Calculated properties

InGaZnO<sub>4</sub> (amorphous, quench rate = 270 K/ps), O atom (bonded to 1 In, 2 Ga and 1 Zn; 2.73 Å from the defect) at an O vacancy (charge 0; the missing O was bonded to 2 In, 1 Ga and 1 Zn; nearest metals Zn at 1.8 Å, In at 1.9 Å, In at 2.7 Å, Ga at 3.3 Å and Ga at 3.5 Å); DFT-r2SCAN (remark: not checked against measurements; a learned potential made the glass; includes a lasting rearrangement of the glass; with the core hole its sign may differ); initial-state chemical shift of the O 1s binding energy from its mean in the defect-free film 0.43 eV; ΔE<sub>B</sub>(O 1s, initial state) with respect to the same site in the defect-free cell -0.17 eV